Calculated properties

At the SG4 level, NiAg5Au2In16 (space group I222) shows a density of states within about 0.4 eV of the Fermi level of 0.385 states/eV per atom.

According to MACE-MPA-0+D3(BJ) (machine-learned potential), LaHO$_{2}$ (space group P2$_{1}$/m) has a shear modulus (Hill average) of 36.13 GPa, a Young's modulus (Hill average) of 95.23 GPa, a Poisson's ratio (Hill average) of 0.318, a longitudinal speed of sound in a polycrystal of 5.041 km/s, a transverse speed of sound in a polycrystal of 2.605 km/s and an elastic Debye temperature of 365.5 K.

According to r2SCAN meta-GGA, a (100) slab of NiCo$_{2}$W (space group I4/mmm) (5.4 Å film) has a work function of 4.78 eV.

At the DFT-LDA level, antimony incorporated on the silicon sublattice (site 3 of 3) in ordered Ge$_{1.5}$Si$_{1.5}$C$_{2}$ (space group C2) (1 in 15) shows a density of states within about 0.4 eV of the Fermi level of 0.115 states/eV per atom.